Q: What does DFT-HSE06 give for Ca2GeSiN4 (I-42m)?
A: The computed minimum vertical gap between the valence and conduction bands is 2.70 eV.